First-principles data

## orthorhombic SrV2O5 [Pmmn], gap: G0W0, wavelength: 193, period: 100, width: 30, height: 150
Meep, on r2SCAN+U with the gap of VASP's G0W0@r2SCAN results
wire-grid extinction ratio at 193 nm: 31.2 dB
wire-grid transmittance at 193 nm: 24 %

## orthorhombic Ba2CdBi2 [Cmc2_1]
Meep, on r2SCAN+rVV10 with the gap of HSE06 results
wire-grid extinction ratio at 193 nm: 10.0 dB
wire-grid transmittance at 193 nm: 24 %

## tetragonal CaMg8Cu4 [I4/mmm]
Meep, on r2SCAN results
wire-grid extinction ratio at 193 nm: 0.7 dB
wire-grid transmittance at 193 nm: 20 %

## hexagonal Ti4GaSn [P-6m2]
Meep, on r2SCAN+rVV10 results
wire-grid extinction ratio at 193 nm: 24.1 dB
wire-grid transmittance at 193 nm: 30 %

## orthorhombic Ba2Au3 [Cmcm]
Meep, on r2SCAN results
wire-grid extinction ratio at 193 nm: 8.7 dB
wire-grid transmittance at 193 nm: 21 %

## tetragonal Sc2Mg2Hf [I4/mmm]
Meep, on r2SCAN results
wire-grid extinction ratio at 193 nm: 7.1 dB
wire-grid transmittance at 193 nm: 23 %

## trigonal Al4V2O9 [P-3c1]
Meep, on r2SCAN+U with the gap of HSE06 results
wire-grid extinction ratio at 193 nm: 6.0 dB
wire-grid transmittance at 193 nm: 68 %

## Tm2In3 [P4/m]
Meep, on r2SCAN results
wire-grid extinction ratio at 193 nm: 11.2 dB
wire-grid transmittance at 193 nm: 28 %

## monoclinic Ni2Pd3 [C2/c]
Meep, on r2SCAN results
wire-grid extinction ratio at 193 nm: 8.5 dB
wire-grid transmittance at 193 nm: 22 %

## Fe2Co2Al7 [C2/m]
Meep, on r2SCAN results
wire-grid extinction ratio at 193 nm: 18.6 dB
wire-grid transmittance at 193 nm: 36 %

## monoclinic BaRhBi [C2/m], gap: HSE06, wavelength: 193, period: 100, width: 30, height: 150
Meep, on r2SCAN results
wire-grid extinction ratio at 193 nm: 18.3 dB
wire-grid transmittance at 193 nm: 28 %

## tetragonal TlInTe2 [I4/mcm]
Meep, on r2SCAN+rVV10 with the gap of HSE06 results
wire-grid extinction ratio at 193 nm: 14.8 dB
wire-grid transmittance at 193 nm: 30 %

## orthorhombic SrInAs [Pnma]
Meep, on r2SCAN+rVV10 results
wire-grid extinction ratio at 193 nm: 11.2 dB
wire-grid transmittance at 193 nm: 25 %

## orthorhombic SrNi2P4 [Fddd], gap: HSE06, wavelength: 193, period: 100, width: 30, height: 300
Meep, on r2SCAN results
wire-grid extinction ratio at 193 nm: 50.0 dB
wire-grid transmittance at 193 nm: 10 %

## MgRuF6 [R-3]
Meep, on r2SCAN with the gap of HSE06 results
wire-grid extinction ratio at 193 nm: 16.8 dB
wire-grid transmittance at 193 nm: 41 %

## rhombohedral Zr3ON [R-3], gap: HSE06, wavelength: 193, period: 100, width: 30, height: 150
Meep, on r2SCAN results
wire-grid extinction ratio at 193 nm: 20.5 dB
wire-grid transmittance at 193 nm: 27 %

## monoclinic La4GeSbTe2 [P2/m]
Meep, on r2SCAN+rVV10 results
wire-grid extinction ratio at 193 nm: 19.8 dB
wire-grid transmittance at 193 nm: 30 %

## orthorhombic thulium sesquitelluride [Fddd]
Meep, on r2SCAN+rVV10 with the gap of HSE06 results
wire-grid extinction ratio at 193 nm: 25.0 dB
wire-grid transmittance at 193 nm: 29 %

## beta-Y2Si2O7 [C2/m]
Meep, on r2SCAN with the gap of HSE06 results
wire-grid extinction ratio at 193 nm: 0.0 dB
wire-grid transmittance at 193 nm: 96 %

## La6Al11TaO28 [C2]
Meep, on r2SCAN with the gap of HSE06 results
wire-grid extinction ratio at 193 nm: 3.4 dB
wire-grid transmittance at 193 nm: 79 %

## BaZnBiAs [I4/mmm]
Meep, on r2SCAN+rVV10 results
wire-grid extinction ratio at 193 nm: 12.0 dB
wire-grid transmittance at 193 nm: 27 %

## tetragonal SrNi2Ge2 [I4/mmm]
Meep, on r2SCAN results
wire-grid extinction ratio at 193 nm: 18.9 dB
wire-grid transmittance at 193 nm: 27 %

## ZnPo [F-43m]
Meep, on r2SCAN with the gap of HSE06 results
wire-grid extinction ratio at 193 nm: 21.1 dB
wire-grid transmittance at 193 nm: 31 %

## alpha-oxovanadium(IV) sulfate
Meep, on r2SCAN+U with the gap of HSE06 results
wire-grid extinction ratio at 193 nm: 8.0 dB
wire-grid transmittance at 193 nm: 57 %

## orthorhombic magnesium metastannate [Pnma]
Meep, on r2SCAN with the gap of HSE06 results
wire-grid extinction ratio at 193 nm: 8.9 dB
wire-grid transmittance at 193 nm: 59 %

## tetragonal Fe3Co [P4/mmm]
Meep, on r2SCAN results
wire-grid extinction ratio at 193 nm: 6.8 dB
wire-grid transmittance at 193 nm: 22 %

## zinc-blende GaSb [F-43m]
Meep, on r2SCAN with the gap of HSE06 results
wire-grid extinction ratio at 193 nm: 13.9 dB
wire-grid transmittance at 193 nm: 33 %

## cuprite red copper oxide
Meep, on r2SCAN with the gap of HSE06 results
wire-grid extinction ratio at 193 nm: 14.2 dB
wire-grid transmittance at 193 nm: 26 %

## GeSb4S4 [P-3m1], gap: HSE06, wavelength: 193, period: 100, width: 30, height: 150
Meep, on r2SCAN+rVV10 results
wire-grid extinction ratio at 193 nm: 8.5 dB
wire-grid transmittance at 193 nm: 24 %

## K4BeAs2 [R-3m]
Meep, on r2SCAN with the gap of HSE06 results
wire-grid extinction ratio at 193 nm: 12.2 dB
wire-grid transmittance at 193 nm: 24 %

## rhombohedral Ho6OsO12 [R-3], gap: own, wavelength: 193, period: 100, width: 30, height: 150
Meep, on r2SCAN with the gap of VASP's r2SCAN results
wire-grid extinction ratio at 193 nm: 14.7 dB
wire-grid transmittance at 193 nm: 36 %

## Mn3Pd20P6 [Fm-3m]
Meep, on r2SCAN results
wire-grid extinction ratio at 193 nm: 17.2 dB
wire-grid transmittance at 193 nm: 26 %